DFT results

Q: What does DD-r²SCAN give for C incorporated on the O sublattice in monoclinic HfO₂ [P2₁/c, monoclinic] (oxygen site having 3 hafnium neighbours, mean distance 2.08 Å, excess of spin-up over spin-down worth 0 μB at charge +4 and 1 μB at charge +3, charge +4 relaxed to a metastable form) (remark: it has rearranged away from the named sites; such values missed their lab check)?
A: The 0 K emission peak width (FWHM) for capture of a CBM electron by the +4 charge state is 0.56 eV.